Calculated properties

Formula & Space group & Theory & Energy relative to the composition-weighted average of In2GaAs3 and In2AlAs3 in their I-4m2 forms [meV per atom] \\
\hline
In4AlGaAs6 & C222 & GGA-PBE & 0.935 \\